DFT results

- Fe2PdCo6 (C2/m, monoclinic): HSE06 net magnetization 2.02 Bohr magnetons per atom
- FeCo4Ga5 (P4/mmm, tetragonal), (110) surface, 8.0 Å film: PBEsol net magnetization 0.22 Bohr magnetons per atom
- PuOsB4 (Cmmm, orthorhombic), (010) surface, 4.7 Å film: optPBE-vdW (remark: not the ground state) net magnetization 0.66 Bohr magnetons per atom
- Mg6MnGa2, (10-10)-oriented slab, about 14 Å thick (on the ordered crystal's own axes), with Al for the outermost Ga: r²SCAN net magnetization 0.42 Bohr magnetons per atom